Simulation summary

Task: estimate the GGA-PBE result for NbTiSi2 (Immm).
Answer: lattice parameter a 3.576 Å, length of lattice vector b 4.544 Å, length of lattice vector c 7.541 Å, crystallographic density Dx 5.337 g cm⁻³, avg. NN distance rNN 2.587 Å and minimum interatomic distance 2.575 Å

Task: estimate the mBJ result for Sb at the S position (SbS) (site 2 of 3) in Zn2Cd2S3Se (Pm) (16.7% Sb).
Answer: calculated largest Eg near the Fermi energy 1.486 eV and calculated energy gap between occupied and unoccupied states 0.000 eV

Task: estimate the HSE result for Ag6Sc3Na3As4P2 (P321) (remark: doubtful: it includes the strain energy of another functional's geometry).
Answer: enthalpy of mixing ΔH_mix from the P-62m end members NaScAg2As2 and NaScAg2P2 0.173 meV per atom

Q: What does GGA-PBEsol give for the (100) surface of CsCuO (Cmcm) (11.8 Å film)?
A: The avg. NN distance rNN is 2.195 Å, the film thickness t from the outermost nuclear positions is 8.995 Å and the minimum interatomic distance is 1.831 Å.

Task: estimate the PBE+D3(BJ) result for a two-dimensional crystal of In2Te3 (R-3m) (1 layer).
Answer: cleaving energy 0.54 J m⁻²

Task: estimate the r²SCAN+D3(BJ) result for ZrHf2S2Se4 (Cm).
Answer: calculated largest Eg near the Fermi energy 0.889 eV and calculated energy gap between occupied and unoccupied states 0.889 eV

Task: estimate the MACE-MPA-0 (machine-learned potential) result for a neutral Mo antisite on the Si site (MoSi) (site 2 of 4) in MoSi4C5 (P3m1) (40-atom cell, from the pure elements).
Answer: defect formation enthalpy ΔHf 3.66 eV

Task: estimate the GGA-PBEsol result for Y at the Lu position (YLu) in LuH2 (I4/mmm) (under -2% of biaxial strain in the (001) plane, 1 in 8).
Answer: density of states within about 0.4 eV of the Fermi energy 0.195 states/eV per atom

Q: What does GGA-PBEsol give for the (001) surface of MnP-type IrSi (Pnma) (6.3 Å film)?
A: The avg. NN distance rNN is 2.371 Å, the film thickness t from the outermost nuclear positions is 5.223 Å and the minimum interatomic distance is 2.362 Å.

Task: estimate the revPBE+D3(BJ) result for Sb2STe2(010) surface (C2/m) (8.3 Å film) (remark: doubtful: it includes the strain energy of another functional's geometry).
Answer: γ_surf 0.56 J m⁻²

Task: estimate the r²SCAN result for a (001)-oriented film of HfC (about 12 Å thick, with Nb for the outermost Hf).
Answer: electron work function 3.63 eV

Q: What does DFT-LDA give for Zn4CdSe5(11-20) surface (R3m) (4.0 Å film)?
A: The ionization potential is 5.86 eV.